DFT results

compound	space group	theory	electron mean free path at 300 K [nm]
CsRb2	P63/mmc, No. 194	phonons alone in PBEsol, at 300 K	14.3
RhZn2	Cmcm, No. 63	phonons alone in PBEsol, at 300 K	22.0